Calculated properties

At the HSE06 on r²SCAN geometries level, an O atom (bonded to 1 In, 1 Ga and 2 Zn; 3.85 Å from the defect) at interstitial H (charge +1; as a hydroxyl; nearest metals Ga at 2.4 Å, In at 2.7 Å, Zn at 2.9 Å, In at 2.9 Å and Zn at 3.2 Å) in low-density amorphous structure of InGaZnO<sub>4</sub> at 4.75 grams per cubic centimetre (remark: such values missed their lab check; a learned potential made the glass) shows a C_Q (e²qQ/h) of ¹⁷O of 2.92 MHz.